Simulation summary

We ran PET-MAD-S 1.6 (machine-learned potential) on Ga₅Sb₃Se₃ (Pmm2, #25) and found that its Voigt–Reuss–Hill shear modulus is 21.15 GPa, its VRH-averaged elastic modulus E is 52.72 GPa, its polycrystalline Poisson's ratio ν (Hill average) is 0.247, its v_L (polycrystal) is 3.515 km/s, its polycrystalline transverse sound velocity is 2.039 km/s and its Θ_D (elastic) is 221.3 K.
When A15 Mo₃Ge is calculated with r²SCAN, the DOS within ~0.4 eV of E_F is 0.484 states/eV per atom, the Voigt–Reuss–Hill shear modulus is 127.7 GPa, the VRH-averaged elastic modulus E is 327.8 GPa, the elastic stiffness constant C11 is 462.2 GPa, the elastic stiffness constant C12 is 148.2 GPa and the elastic stiffness constant C44 is 111.1 GPa.
When Ti₃RePt₂ intermetallic (P4/mmm, #123) is calculated with PBEsol, the bulk modulus K is 221 GPa.
We ran r²SCAN+D3(BJ) on WMoGa₂O₈F₂ (P4̄m2, #115) (+1.6% uniaxial strain along [100]) and found that its strain energy is 1.989 meV atom⁻¹ and its uniaxial stress (+ tensile, − compressive) is 3.064 GPa.